Computed values

[HSE] Y₂LuLaO₆ (Pm) (remark: doubtful: it includes the strain energy of another functional's geometry): mixing enthalpy with respect to P2/m LaYO₃ and P2/m LuYO₃ = 5.004 meV atom⁻¹